Simulation summary

| Formula | Case | Functional | Remark | Result |
|---|---|---|---|---|
| glassy Zn$_2$SiO$_4$ | reaction Zn-O + HF → Zn-F + H-O of one molecule with one Zn-O bond, one typical site with d(Zn–O) = 1.95 Å, CN(attacked Zn) = 4 O, CN(leaving O) = 1 Si + 2 Zn, angles at O = 109° and 135° to this bond | transition-state theory on r2SCAN+rVV10 | not checked against measurements; a learned potential made the glass; other bonds change too; includes the molecule's move from another atom, where it may react more easily; rough, as the saddle's unstable mode wasn't resolved; the attacked bond doesn't fully break; a higher saddle may lie on the way; no tunnelling or back reaction | log10 of the prefactor in s⁻¹ (including the zero-point term, 25 °C) 12.0; log10 of the prefactor in s⁻¹ (including the zero-point term, 400 °C) 12.3; log10 of the prefactor in s⁻¹ (including the zero-point term, 900 °C) 12.4 |
| densified vitreous SiO$_2$ | reaction Si-O + NH3 → Si-NH2 + H-O of one molecule with one Si-O bond, single 1.64 Å bond picked for low TS energy, attacked Si 4-fold coordinated by O, leaving O 2-fold coordinated by Si, bond angle at that O 122° | transition-state theory on r2SCAN+rVV10 | not checked against measurements; the glass is a bond-switching model; no tunnelling or back reaction | log10 of the prefactor in s⁻¹ (including the zero-point term, 25 °C) 14.7; log10 of the rate constant in s⁻¹ (once the molecule is beside the bond, 400 °C) 6.7; log10 of the rate per bond in s⁻¹ (in equilibrium with the gas at 1 bar, 400 °C) 0.8; log10 of the prefactor in s⁻¹ (including the zero-point term, 400 °C) 13.5; log10 of the rate constant in s⁻¹ (once the molecule is beside the bond, 900 °C) 9.3; log10 of the rate per bond in s⁻¹ (in equilibrium with the gas at 1 bar, 900 °C) 2.7 |
| low-k organosilicate glass (SiCOH) with a 1:3 CH3:Si ratio (Si$_{30}$C$_{10}$O$_{55}$H$_{30}$ supercell) | reaction Si-CH3 + CH3OH → Si-OCH3 + CH4 of one molecule with one Si-CH3 bond, single site chosen for a low-energy product: bond length 1.83 Å, Si under attack with 3 O and 1 C neighbors, departing C with 3 H and 1 Si neighbors and angles to the bond of 110°, 111° and 112° | transition-state theory on r2SCAN+rVV10 | not checked against measurements; the glass is a bond-switching model; no tunnelling or back reaction | log10 of the prefactor in s⁻¹ (including the zero-point term, 25 °C) 12.4; log10 of the rate constant in s⁻¹ (once the molecule is beside the bond, 400 °C) -5.4; log10 of the rate per bond in s⁻¹ (in equilibrium with the gas at 1 bar, 400 °C) -10.1; log10 of the prefactor in s⁻¹ (including the zero-point term, 400 °C) 11.5; log10 of the rate constant in s⁻¹ (once the molecule is beside the bond, 900 °C) 1.5; log10 of the rate per bond in s⁻¹ (in equilibrium with the gas at 1 bar, 900 °C) -4.2 |